Computed values

At the DFT (PBEsol) level, D019 Ti$_{3}$Al (+1% biaxial strain in the (11-20) plane) shows a strain energy of 2.209 meV/atom and a mean in-plane stress (negative in compression) of 2.225 GPa.
According to DFT (PBEsol), ordered HgS$_{0.2}$Te$_{0.8}$ in Imm2, orthorhombic (+2% biaxial strain in the (010) plane) has a strain energy of 5.623 meV/atom and a mean in-plane stress (negative in compression) of 1.359 GPa.
At the PET-OMat-S (machine-learned potential) level, zinc-blende MgSe in F$\bar{4}$3m, cubic (+1.5% biaxial strain in the (001) plane) shows a strain energy of 1.593 meV/atom and a mean in-plane stress (negative in compression) of 0.617 GPa.
According to PET-MAD-S 1.6 (machine-learned potential), ordered Ga$_{0.4}$Al$_{0.6}$P in R3m, rhombohedral (+1.2% uniaxial strain along [11-20]) has a strain energy of 1.149 meV/atom and a σ (uniaxial, tension positive) of 1.484 GPa.